CsIr3Te8 (space group Cm) (spin-unpolarized) was studied in r²SCAN, where its formation energy equals -0.38 eV/atom.
Be2GaC (space group R-3m) was studied in r²SCAN, where its formation energy equals 0.03 eV/atom.
Within r²SCAN, Ag2Cd2GaAlTe3Se3 (space group P1) is found to have a formation energy of -0.55 eV/atom.
Within r²SCAN, Mg3BiN (space group P6_3/mmc) is found to have a formation energy of -0.62 eV/atom.
Within HSEsol, LaSbSiO6 (space group P-6c2) is found to have a formation energy of -2.66 eV/atom.
body-centered cubic molybdenum was studied in r²SCAN, where its formation energy equals 0.00 eV/atom.
Within r²SCAN, tantalum oxide nitride (TaON) (space group I4_1md) is found to have a formation energy of -2.11 eV/atom.
Within r²SCAN, EuPdIn2 (space group Cmcm) is found to have a formation energy of -0.72 eV/atom.
Within r2SCAN+U, Ni10Ge3O16 (space group R-3m) is found to have a formation energy of -1.49 eV/atom.
BaPd2Al2 (space group P4/nmm) was studied in r²SCAN, where its formation energy equals -0.69 eV/atom.
Within HSE06, thortveitite (Sc2Si2O7) (space group C2/m) is found to have a formation energy of -3.33 eV/atom.
Within r2SCAN+rVV10, Y3Se4 (space group Cmmm) is found to have a formation energy of -2.18 eV/atom.
LaW2Al4 (space group I4/mmm) was studied in r²SCAN, where its formation energy equals -0.23 eV/atom.
Within r2SCAN+rVV10, NaAsS2 (space group Cc) is found to have a formation energy of -0.72 eV/atom.
Cs3KSnO4 (space group P-1) was studied in r²SCAN, where its formation energy equals -1.59 eV/atom.
hafnium monosilicide (HfSi) (space group F-43m) was studied in HSE06+D3, where its formation energy equals 0.64 eV/atom. Measurements on HfSi (Pnma) find a formation enthalpy of -34 kcal/mol (298 K, listed as formation energy).
Within r²SCAN, Mg2CoH4 (space group Fd-3m) is found to have a formation energy of 0.12 eV/atom.
Within r²SCAN, Sc2SbTe (space group R-3m) is found to have a formation energy of -1.23 eV/atom.
Within PBE0, Ca3Si2O4(CN2)3 (space group P-31m) is found to have a formation energy of -1.52 eV/atom.
LiCaTa2O4F (space group P-6c2) was studied in r²SCAN, where its formation energy equals -2.89 eV/atom.
Within r²SCAN, Zn2HfTiN4 (space group Pc) is found to have a formation energy of -1.11 eV/atom.
Within r²SCAN, Sc4Rh3Ir (space group P4/mmm) is found to have a formation energy of -1.09 eV/atom.
CdSnN2 (space group R-3m) was studied in r2SCAN+rVV10, where its formation energy equals 0.14 eV/atom.
Sc4Sb3Se (space group Cmmm) was studied in r²SCAN, where its formation energy equals -1.29 eV/atom.